Computed values

Mn2GaAl in Pmmm (spins ferromagnetic) was studied in RPBE, where its magnetic moment equals 1.27 Bohr magnetons per atom.